Calculated properties

Calculations on V at the Σ3 (111)[1-10] symmetric tilt grain boundary in bcc Mo (one solute atom per 0.69 nm²) with RPBE (remark: the same calculation in r2SCAN missed its lab check) yield an E_seg at the most favorable segregation site, relative to a substitutional site in bulk Mo (negative if bound) of 0.04 eV.
With r2SCAN, we obtain for manganese at the coincidence-lattice interface between the (110) face of Mo and the (001) face of TiN (solute occupying the most compressed Mo site, one per 0.84 nm², surface cells matched 12:10, rotated by 26.2°, TiN strained -1.9% and -4.1%) (remark: not checked against measurements; an idealized interface, with no sites tried inside the TiN) an E_seg vs. substitutional solute in bulk Mo (E_seg < 0: segregation favored) of -0.02 eV.